Computed values

[r2SCAN] hexagonal Dy-Zn compound DyZn5 (space group P6/mmm, hexagonal): K_0 = 93 GPa
[r2SCAN+rVV10] monoclinic In4Se3Te2 (space group C2/m, monoclinic): K_0 = 50 GPa
[r2SCAN+U] Sr2CrO3Cl (space group P4/nmm): K_0 = 76 GPa
[r2SCAN] rhombohedral rubidium hafnium telluride RbHfTe2 (space group R-3m, rhombohedral), NM calculation: K_0 = 38 GPa
[r2SCAN] Ti3V (space group Cmcm): K_0 = 114 GPa
[r2SCAN+rVV10] SrPtSi (space group P213): K_0 = 90 GPa
[r2SCAN] orthorhombic titanium niobium carbide Ti3NbC4 (space group Cmmm, orthorhombic): K_0 = 276 GPa
[r2SCAN] rhombohedral copper scandium telluride CuScTe2 (space group R3m, rhombohedral): K_0 = 60 GPa
[r2SCAN+rVV10] monoclinic scandium tin telluride Sc5SnTe5 (space group C2/m, monoclinic): K_0 = 57 GPa
[r2SCAN+rVV10] orthorhombic Bi2Ge2Zr5 (space group Cmce, orthorhombic): K_0 = 109 GPa
[r2SCAN] TaCo4Ga3 (space group I4/mmm): K_0 = 199 GPa
[r2SCAN] ZnInAsTe (space group I212121): K_0 = 52 GPa